Calculated properties

When trigonal AsB₆P₃Sb₂ in No. 156 is calculated with GAM, the atomic volume is 13.9 A^3/atom.